Simulation summary

## LaMn₃AlN₄ (No. 14)
r²SCAN results
formation energy from the elements: -0.87 eV atom⁻¹